First-principles data

Compound; Case; Theory; Remark; Result
clean W(110) surface; "tetrakis(dimethylamido)hafnium adsorbed on a full inhibitor layer of tris(dimethylamino)(methyl)silane (bound by SiMe(NMe2)3 → SiC5H15N2* + C2H6N*; 1.3 per nm²), surface cell area 1.48 nm²"; transition-state theory on rev-vdW-DF2//r2SCAN+rVV10; "not checked against measurements; the inhibitors move aside, over an unknown barrier; with estimated vibrations"; "Ea(molecular desorption, 250 °C) in the Arrhenius rate law 0.68 eV; log10 k_des (k_des in s⁻¹) for desorption of the intact molecule at 150 °C 10.9; log10 k_des (k_des in s⁻¹) for desorption of the intact molecule at 250 °C 12.5"
clean TiN(100) surface; "reaction RuCpEt(CO)2 → Ru(C5H5)(CO)2* + Et* (RuCpEt(CO)2 = dicarbonyl(cyclopentadienyl)(ethyl)ruthenium) at a full inhibitor layer of acetic acid (bound by AcOH → C2H3O2* + ½ H2; 5.6 per nm²), at a gas pressure of 10 Pa, in a 1.78 nm² simulation cell"; transition-state theory on optB88-vdW//r2SCAN+rVV10; "not checked against measurements; an unconfirmed saddle; with estimated vibrations"; "Arrhenius activation energy of the surface reaction starting from the adsorbed state at 250 °C 2.36 eV; log k (base 10, k in s⁻¹) for the surface reaction from the adsorbed state at 250 °C -9.0; log10 of forward reaction events per site per second at 250 °C, disregarding the reverse reaction -18.2"
Ru(C6H6)(chd)-exposed amorphous HfO2 (6.7 OH·nm⁻²) carrying O-Ru(C6H6)(chd·H)* from reaction with O-H*; H2 adsorbed, surface cell area 1.19 nm²; transition-state theory on r2SCAN+rVV10; "not checked against measurements; one patch of a glass that a learned potential made"; "Ea(molecular desorption, 250 °C) in the Arrhenius rate law 0.04 eV; log10 of the desorption prefactor of the molecularly adsorbed species in s⁻¹ at 250 °C 12.8; log10 k_des (k_des in s⁻¹) for desorption of the intact molecule at 150 °C 12.3; log10 k_des (k_des in s⁻¹) for desorption of the intact molecule at 250 °C 12.4; log10 k_des (k_des in s⁻¹) for desorption of the intact molecule at 350 °C 12.4; log10 k_des (k_des in s⁻¹) for desorption of the intact molecule at 450 °C 12.4"
a-SiO2 in the dried state (surface concentration of free OH: 1.4/nm²) with Si sites that are strained and exposed; "reaction [C6H5N]H* + Ru(EtCp)2 → [C6H5N]Ru(EtCp)* + EtCpH (Ru(EtCp)2 = bis(ethylcyclopentadienyl)ruthenium) at a full inhibitor layer of aniline (bound by aniline → C6H6N* + H*; 1.4 per nm²), less one molecule per cell,, surface cell area 1.45 nm²"; HSE06-D3(BJ)//r2SCAN+rVV10; "not checked against measurements; one patch of a glass that a learned potential made; the slab has a lower form"; "transition-state energy relative to the separated reactants 1.95 eV; ΔEr for forming the adsorbed products from the non-interacting reactants 0.94 eV; reaction energy from the separated reactants to the separated products 2.11 eV"